Simulation summary

## the (413) twin boundary in β-Sn
r2SCAN results
remark: r2SCAN puts another bulk phase lower; a lower structure may exist; may depend on the cell's size
shortest Sn–Sn interatomic distance: 2.91 Å

## tin at a Σ3 (110) twist grain boundary in body-centered cubic molybdenum, substitutional at Mo site, 4.75 solute atoms/nm²
r2SCAN results
minimum Sn–Sn separation: 2.73 Å
minimum Sn-Mo distance: 2.77 Å
tin solute charge by Bader partitioning: -0.21 e
increase in normal expansion over the pure, solute-free grain boundary: 0.12 Å